Calculated properties

DD-PBE0 on HSE06 geometries run on 4H-SiC (P6_3mc), cobalt interstitial (Co(i)), 4H polytype, charge 0, spin 1/2, about Cs symmetry, nucleus: C with 4 Si at 1.82 to 1.99 Å and 1 Co at 1.98 Å, 1.98 Å from the atom with the most spin, mean of 2 alike (remark: this charge is never the stable one) finished: A_iso(¹³C) = 2.47 MHz, dipolar ¹³C hyperfine coupling constant T (A∥ = a_iso + 2T) = 6.32 MHz, Voronoi atomic spin population ρ = 0.066 electrons